First-principles data

r2SCAN+rVV10 predicts that vanadium on In's site in free-standing monolayer InSe (remark: a lower bound, as the guest's own compounds aren't counted; not checked against measurements) has a defect formation energy in the neutral charge state, In-rich limit, bulk bcc V as the V reservoir of 0.79 eV and a defect formation energy in the neutral charge state, Se-rich limit, bulk bcc V as the V reservoir of -0.41 eV.
rev-vdW-DF2 gives an ordered monolayer of the sulfonic acid C10H5F17O3S (R-SO3H → RSO3* + H*, R = 1H,1H,2H,2H-perfluorodecyl, H* on a surface anion) on bare rutile GeO2(110) (2.8 molecules per nm², 1 per cell) (remark: sensitive to the slab's thickness) a no. of gauche bonds in tails of 0 per cell, a ⟨N_bonds⟩ (molecule–surface) of 2 per molecule and an average O(molecule)–Ge(surface) bond distance of 2.05 Å.
r2SCAN+rVV10 predicts that the reaction N2H4 → NHNH2* + H* (dissociative adsorption) on bare α-quartz SiO2(0001), closed by siloxane bridges (1.44 nm² cell) (remark: this method missed its lab check on barriers; another bond may react more easily; may be largely strain; the saddle covers only part of the step; the saddle may be that of another motion) has an activation energy E_a measured from the adsorbed state of 2.56 eV and a transition-state energy relative to the separated reactants of 2.16 eV.
rev-vdW-DF2 predicts that Si-precovered Ru(10-15) (5.9 Si per nm²) with adsorbed Si₂H₆ (surface cell area 1.35 nm²) (remark: an adsorbate has partly split; an adsorbed state may be short-lived; it may split as it lands) has a sum of net atomic Bader charges over the adsorbate of 0.31 e, a ΔΦ (after minus before adsorption) of -0.03 eV and a largest harmonic frequency of the adsorbed species of 2119 cm-1.
PBEsol ΔSCF on r2SCAN geometries predicts that a Hf atom (bonded to 8 O at 2.01 to 2.36 Å; bonded to the added O; 3.1 Å into the monoclinic HfO2(010) from the electrode's outer plane) at interstitial O (1.3 Å outside the electrode's outer plane) in a stack of monoclinic HfO2(010) between W(110) electrodes with 5.6 more O per nm² (remark: atoms' shifts narrowly missed their lab check; one small model of the interface; a final state screened by an electron from the metal, up to 1 eV under the poorly screened one; the frozen core made Hf's shifts 21% too large in test molecules) has a defect-induced shift in the Hf 4f binding energy of the same atom of 0.54 eV, a Hf 4f ΔBE, initial-state part (with defect minus without, same atom) of 0.47 eV and a final-state contribution to the Hf 4f core-level shift relative to the same atom without the defect of 0.07 eV.
RPBE//rev-vdW-DF2 gives the reaction Al(CH3)3* → Al(CH3)2* + CH3* on Al-terminated θ-CuAl2(001) precovered with 2.2 hfac per nm² (1.83 nm² cell, hfac: hexafluoroacetylacetonate) (remark: the layer rearranges into a lower form than its reference; the surface itself rearranges; the layer has a lower arrangement that the search missed; counts from the reactant's rearranged layer; the search may have missed a lower arrangement of the layer) a reverse reaction barrier with respect to separately adsorbed products of 1.08 eV.
harmonic transition-state theory on rev-vdW-DF2 gives the reaction SiHCl3* → SiHCl2* + Cl* on Si-terminated CoSi2(111) precovered with 3.4 acac per nm² (1.49 nm² cell, acac: acetylacetonate) (remark: this method missed its lab check on clean surfaces' barriers; the layer has a lower arrangement that the search missed; the barrier may be too high, as the path starts above the reactants' lowest state; counts from the reactant's rearranged layer; the top may be too high, as its layer is in a higher form than the reactant's; the barrier may be too low, as DFT didn't follow the whole path) a log₁₀ of the reaction probability per gas-surface collision at 300 °C, without blocking by the layer of -16.9.
RPBE//r2SCAN+rVV10 gives the etch step *Ga + *NH2 + HCl(g) + H2O(g) → *Ga-Cl + H2O(g) + NH3(g) (HCl turning NH2 into NH3, with H2O as the proton's relay) on (10-10) surface of GaN with one NH₂ bonded to each outermost gallium atom and one H to each outermost nitrogen atom (0.99 nm² surface cell) (remark: not checked against measurements; a higher saddle may lie on the way; a lower path may exist; the saddle covers only a later part of the step) a forward barrier from the starting geometry of the path of 1.18 eV and a transition-state energy relative to the separated reactants of 0.05 eV.
r2SCAN predicts that a free-standing wire, 1.54 nm across and running along [001], of HfSi₂ (hafnium disilicide) (Cmcm) (42 atoms per unit cell, composition Hf₁₄Si₂₈) has a N_broken/N_bulk for bonds no longer than 3.23 Å in the ideal cut of 15 % and a share of atoms with fewer nearest neighbours than in the bulk (ideal cut) of 55 %.
r2SCAN+rVV10 gives Co_5 on unpassivated Si(100) p(2×2) (buckled-dimer reconstruction) (lowest total energy among the structures sampled, no cluster-surface reaction) (remark: this method missed its lab check; an atom lies within the surface; rests on an intact structure that is metastable against reacting with the surface) an energy to split into supported clusters of 3 and 2 atoms of 1.90 eV.
r2SCAN gives Ga-site-doped GaSb (F-43m) with 2.7×10²⁰ Cd atoms per cm³ (1.56% of that sublattice) (without spin-orbit coupling, r2SCAN+rVV10 cell size and shape kept as before doping, periodically spaced neutral dopants) (remark: not checked against measurements) a v_doped/v_undoped (band velocity at the Fermi surface, supercell folding corrected) of 0.97, an unfolded spectral weight at the Fermi wave vector k_F of 93 %, a projection of the band onto Cd atoms at the Fermi surface of 1.4 % and a site-projected band weight at the Fermi surface (replaced atom, before doping) of 0.4 %.
ωB97M-V/SMD//B3LYP-D4 predicts that the aqueous cleavage of the Si-Si bond of SiH2-SiH2 in the ring SiH2(SiH2)5 (a cluster model of amorphous silicon) by HF2⁻ (3 further explicit waters, etchant at 1 mol/L, an alternative to the lowest path found, associative path) (remark: this method missed its lab check) has an effective activation Gibbs energy at 25 °C (maximum rise above the lowest preceding minimum, reactants included) of 109.4 kJ mol⁻¹.
LC-ωPBE-D3(BJ)/SMD//B3LYP-D4 predicts that the water-mediated scission of the Si–O bond in the silicon model cluster Si(SiH₃)₃–OH in the aqueous phase (3 additional explicit water molecules, pure water, associative mechanism) (remark: this method missed its lab check) has a Gibbs free energy of the reactant complex relative to the separated reactants at 25 °C of 11.0 kJ mol⁻¹, a first transition-state free energy with respect to infinitely separated reactants (silicon–oxygen bond formation and hydrogen transfer, 25 °C) of 103.4 kJ mol⁻¹, a Gibbs energy of the addition intermediate at 25 °C measured from the isolated reactants of 99.1 kJ mol⁻¹, a free energy at 25 °C of the transition state TS2 for Si–O cleavage with 2-fold H transfer relative to the reactants at infinite separation of 100.4 kJ mol⁻¹ and a product-complex free energy at 25 °C, referenced to the free reactants of 11.8 kJ mol⁻¹.
LAK on r2SCAN geometries predicts that an O atom (bonded to 1 In and 3 Zn; 3.21 Å from the defect) at an O vacancy holding one H (charge -1; as H on metal; the missing O was bonded to 1 In and 3 Zn; nearest metals In at 1.6 Å, Zn at 2.0 Å, Zn at 2.0 Å, Zn at 2.2 Å and Zn at 3.1 Å) in amorphous In-Ga-Zn oxide (In:Ga:Zn = 2:1:3) (remark: such values missed their lab check; a learned potential made the glass; it may ionize in a larger cell; metals trap two of the electrons, and in HSE06 such forms are almost never as stable as charge +1) has a ¹⁷O C_Q of 2.38 MHz.
r2SCAN with a full core hole predicts that the mean spectrum of 8 random O atoms in amorphous In-Ga oxide (In:Ga = 1:5) (defect-free, quenched sample 6, 1 eV broadening, energy scale calibrated to ZnO's measured peak) (remark: such values missed their lab check; a learned potential made the glass) has an O K-edge XANES onset energy at σ = 0.25 Mb of 532.70 eV, an O K-edge XAS centroid (528–548 eV) of 538.70 eV and a photon energy hν of the single maximum in the O K-edge photoabsorption cross-section of 534.6 eV.
HSE06 gives a complex of a Nb-on-Zr substitution and a La-on-Zr substitution (NbZr–LaZr) in baddeleyite (zirconium oxide) (charge -1, spin 1/2, about C1 symmetry, nucleus: Zr with 7 O at 2.06 to 2.27 Å, 3.4 Å from the atom with the most spin) (remark: not checked against measurements) a ⁹¹Zr quadrupole coupling constant C_Q of -23.7 MHz and an EFG asymmetry parameter η of 0.10.
HSE06 ΔSCF on r2SCAN+rVV10 geometries gives a surface Ge atom (bonded to 2 Ge, and to 2 O of the adsorbate; 1.6 Å below the adsorbate-free surface's top heavy atom) beside reacted RuO4 (turned into HO4Ru (with H from the slab, on Ge)) on Ge(100)-(2×1) with every dimer capped by one OH and one H, the OH groups aligned on one side of the row (0.78 nm⁻² coverage) (remark: its lab check passed, but had no case like this; a 3p hole stands in for the 3d one; other products may be lower) a binding energy E_b of the germanium 3d5/2 level with respect to the vacuum level of the surface without adsorbates (calibrated to one measured line) of 34.89 eV and a Ge 3d5/2 chemical shift referenced to the substrate's own Ge 3d5/2 line of 0.94 eV.
RPBE on r2SCAN geometries predicts that a Ta-on-Al substitution (TaAl) in Ru₂Al₃ (I4/mmm) (lowest-energy inequivalent site) (remark: not checked against measurements) has a heat of solution of tantalum (references: bulk Ta and bulk Al) of -0.16 eV.
HSE06 ΔSCF predicts that an N atom (bonded to 2 Si at 1.73 to 1.76 Å and 1 P at 1.76 Å; bonded to the added P; 1.9 Å into the amorphous Si3N4 from the interface) at a Si dangling bond (backed by three N) with P in place of the Si (charge 0; 2.1 Å into the amorphous Si3N4 from the interface) in a stack of SiO₂ over Si₃N₄ (remark: atoms' shifts narrowly missed their lab check; one small model of the interface) has a N 1s XPS peak shift toward higher binding energy from the average position inside the amorphous Si₃N₄ before the defect is introduced of 0.45 eV.
harmonic transition-state theory on optB88-vdW//rev-vdW-DF2 gives NbI₅* → NbI₄* + I* on Cl-precovered, Si-terminated NbSi₂(10-12) (7.8 Cl/nm²) (surface cell area 1.53 nm²) (remark: the same calculation in rev-vdW-DF2 missed its lab check on clean surfaces' barriers; the surface itself rearranges; the layer rearranges into a lower form than its reference; an adsorbed state may be short-lived; it may split as it lands; the layer has a lower arrangement that the search missed; counts from the reactant's rearranged layer; the top may be too high, as its layer is in a higher form than the reactant's; no saddle, as the path falls straight to the products; may be too fast, as any rise to the separated fragments isn't counted) a log10 k_f(200 °C) in s⁻¹ of 11.6, a log10 k_f(300 °C) in s⁻¹ of 11.8 and a log10 k_f(400 °C) in s⁻¹ of 11.9.
optB88-vdW//rev-vdW-DF2 gives the reaction HfCp2(NH)Cl* → HfCp2(NH)* + Cl* on Hf/N-terminated HfN(100) (remark: this method puts whole depositions too far uphill; an adsorbate's ring lies on the surface, and has nearly left its metal) a surface reaction energy ΔE, each adsorbate in its own cell of -0.47 eV.
RPBE ΔSCF on r2SCAN+rVV10 geometries gives an O atom (bonded to H and S) of intact adsorbed MeSO3H on adsorbate-free W (110) facet (0.88 nm⁻² coverage) (remark: not checked against measurements; at best metastable, as a reacted form is lower) a core-level O 1s binding-energy shift (relative to O bonded to H and S in gaseous MeSO3H, after adding the adsorbate-free surface's work function) of -2.30 eV.
r2SCAN gives an O atom (bonded to 1 Ga and 3 Zn; 3.04 Å from the defect) at an O vacancy (charge +2; the missing O was bonded to 4 Zn; nearest metals Zn at 1.9 Å, Zn at 2.0 Å, Zn at 2.3 Å, Zn at 2.4 Å and Ga at 2.9 Å) in a-Ga-Zn-O (cation ratio Ga:Zn = 1:5) (remark: not checked against measurements; a learned potential made the glass; without the cell's charged background, about 0.2 eV higher per unit of positive charge; with the core hole its sign may differ) an initial-state ΔBE(O 1s) vs. the O mean in the defect-free film of -0.20 eV and an initial-state chemical shift of the O 1s XPS binding energy from the same atom's defect-free value of 0.17 eV.
PBEsol ΔSCF on HSE06 geometries gives an O atom (bonded to 3 Si at 1.77 to 1.87 Å; 0.7 Å from the defect's centre; 3.2 Å into the amorphous Si2N2O from the interface) at an N vacancy (charge +1; 2.7 Å into the amorphous Si2N2O from the interface) in a stack of (001)Si/Si₂N₂O structure (remark: atoms' shifts narrowly missed their lab check; one small model of the interface; atoms move off their sites) an O 1s XPS peak shift toward higher binding energy from the average position inside the amorphous Si₂N₂O before the defect is introduced of 1.85 eV, an O 1s core-level shift in the initial-state approximation, relative to the average for atoms inside the amorphous Si₂N₂O in the absence of the defect of 2.42 eV and a final-state contribution to the O 1s core-level shift relative to the mean line inside defect-free amorphous Si₂N₂O of -0.57 eV.
r2SCAN+rVV10 + harmonic transition-state theory on rescaled rev-vdW-DF2 geometries and vibrations gives O out-diffusion at the Mo/Si-terminated tetragonal MoSi₂(110) surface (adsorbed oxygen at 5.6 atoms per nm² (3 per cell), only the most loosely bound atom below the surface, moving from its most favorable site between 2.15 and 4.3 Å deep to the most favorable one at most 2.15 Å deep) (remark: not checked against measurements) a log10 k (k in s⁻¹) at 200 °C of 4.6, a log10 k (k in s⁻¹) at 300 °C of 6.1 and a log10 k (k in s⁻¹) at 400 °C of 7.2.
G0W0@ωB97X-D3(BJ)//ωB97X-D3(BJ) predicts that gaseous SF5Br (name: bromopentafluorosulfur) (remark: not checked against measurements) has an electron binding energy of occupied level 10, numbered downward from the highest with degenerate levels taken together of 21.1 eV, an electron binding energy of occupied level 11, numbered downward from the highest with degenerate levels taken together of 21.8 eV, an electron binding energy of occupied level 12, numbered downward from the highest with degenerate levels taken together of 25.2 eV, an electron binding energy of occupied level 13, numbered downward from the highest with degenerate levels taken together of 26.9 eV, an electron binding energy of occupied level 14, numbered downward from the highest with degenerate levels taken together of 38.1 eV and an electron binding energy of occupied level 15, numbered downward from the highest with degenerate levels taken together of 39.3 eV.
r2SCAN+rVV10//rev-vdW-DF2 predicts that CH3 adsorbed on Al-terminated γ-TiAl(110) precovered with 7.3 I per nm² (1.37 nm² cell) (remark: the same calculation in rev-vdW-DF2 missed its lab check on clean surfaces; the surface itself rearranges; the layer rearranges into a lower form than its reference; the layer has a lower arrangement that the search missed; the search may have missed a lower arrangement of the layer; may include a further rebuilding of the surface; the slab's lower magnetic state isn't used) has an E_ads (negative if bound) of -1.27 eV.
LDA on r2SCAN+rVV10 geometries gives a freestanding (-111)-oriented monoclinic ZrO₂ (P21/c) thin film with a thickness of 6 cation layers (2 H₂O on each face, 2 Y_Zr + 1 V_O per 44 Å² cell, dopants in the subsurface cation layer) (remark: the same calculation in r2SCAN+rVV10 missed its lab check) a segregation energy relative to the middle of the film (negative = favorable) of -0.229 eV per Y.
PBEsol gives randomly placed Pt atoms on Al sites in Al (Fm-3m) (12.0 per 100 lattice sites) a mass per unit volume of 5.03 g/cm^3 and a relative volume difference from the pristine crystal with the same number of sites (uncertain by 0.5 percentage points or more) of -3.9 %.
HISS gives an O-on-F substitution (OF) in CaF₂ (calcium fluoride) (Fm-3m) (total spin moment of 0 μB in the +1 charge state and 1 μB in the 0 charge state) (remark: this method missed its lab check) a (0/+1) level relative to the valence band maximum of 2.75 eV and a (0/+1) level's depth below the conduction band minimum of 7.84 eV.
r2SCAN on HSE06 geometries gives Ti on Hf's site next to interstitial Li in monoclinic HfO2 (P21/c) (charge -1, spin 1, about C1 symmetry, nucleus: O with 3 Hf at 2.09 to 2.18 Å and 1 Ti at 2.19 Å, 2.19 Å from the atom with the most spin) (remark: the sign means little, as η is near 1) an e²qQ/h for ¹⁷O of -0.58 MHz.
RPBE gives interfacial Ge in the Rh(111)/Al₂O₃(0001) coincidence interface (alpha polymorph of Al₂O₃, Al-terminated) (one impurity atom per 0.75 nm², near-coincidence match of 3:1 surface cells, in-plane rotation 30°, misfit accommodated by straining Al₂O₃ -2.2% and -2.2%) (remark: not checked against measurements; an idealized interface, with no sites tried inside the Al2O3; the cell's two interfaces act on each other across the thin layer) a min E_seg vs. substitutional solute in bulk Rh (E_seg < 0: segregation favored) of -0.30 eV.